DFT results

We ran r2SCAN on Co2SiV(110) surface (Fm-3m) (terminated by Co2SiV over Co2SiV) and found that its surface energy is 2.46 J/m2.